binary-encounter-Bethe (BEB) theory on G0W0 levels//ωB97X-D3(BJ) gives gaseous OsF2 (name: osmium difluoride) (remark: not checked against measurements) an electron-impact ionization rate constant (Maxwellian EEDF, Te = 2 eV) of 1.8e-16 m³/s, an electron-impact ionization rate constant (Maxwellian EEDF, Te = 3 eV) of 1.5e-15 m³/s, an electron-impact ionization rate constant (Maxwellian EEDF, Te = 5 eV) of 9.9e-15 m³/s and an electron-impact ionization rate constant (Maxwellian EEDF, Te = 10 eV) of 5.3e-14 m³/s.